Simulation summary

With r²SCAN, we obtain for tetragonal AlGaP2 (P-4m2, no. 115) a total magnetic moment per atom of 0.0 μ_B/atom.
With r²SCAN, we obtain for monoclinic strontium magnesium tungstate (C2/m, no. 12) a total magnetic moment per atom of 0.0 μ_B/atom.